crystal, symmetry, case, functional, result
Sn₂Zn₂AsP₃, C2, -, strained cells' stresses (r2SCAN), P-wave modulus M as provided to AMSET 126 GPa
ZnFe₄, I4/m, -, r2SCAN, net magnetic moment μ 2.1 Bohr magnetons per atom
GaCdCuS₃, Cc, temperature: 300, Boltzmann equation in r2SCAN+rVV10, "lattice thermal conductivity (κxx + κyy + κzz)/3 at 300 K (r2SCAN, BTE) 4.74 W/m-K; minimum over directions of the lattice thermal conductivity κl at 300 K from r2SCAN Boltzmann transport 4.34 W/m-K; ratio of largest to smallest principal lattice thermal conductivity at 300 K from the phonon Boltzmann equation at the r²SCAN level 1.24; r2SCAN Boltzmann-equation mean phonon linewidth relative to frequency at 300 K 2.30 %; off-diagonal fraction κOD/κL at 300 K (BTE, r2SCAN) 3.00 %"
VMgCuO₄, Cmcm, -, r2SCAN, average volume per atom 11 Å^3/atom